According to HSE06-D3(BJ)//r²SCAN+rVV10, the ligand transfer F* + AlCl(CH3)2 → Cl* + AlF(CH3)2, which hands Cl to a top Hf atom (originally bonded to 5 F and 3 O; already with 1 Cl in place of as many F) on fluorinated monoclinic HfO2(-111), with 18.3 F per nm² (1.31 nm² cell) (remark: r2SCAN+rVV10 missed its lab check on barriers; a lower path may exist; the ligand ends on another atom; the starting surface has a lower form; the surface is metastable, as it has a lower form) has a highest overall barrier between any state and a later state, with the desorption step counted of 1.52 eV.
According to r2SCAN, Cu diffusion via vacancies in hafnium diboride in P6/mmm (substituting for Hf, as a complex with a vacant Hf site) has a QTAIM (Bader) net atomic charge of Cu at the saddle point of 0.16 e, a local magnetic moment on Cu in the transition state of 0.0 Bohr magnetons, a transition-state relaxation volume of 1.3 Å3, a shortest Cu–B separation in the transition-state geometry of 2.15 Å and a shortest Cu–Hf separation in the transition-state geometry of 2.65 Å.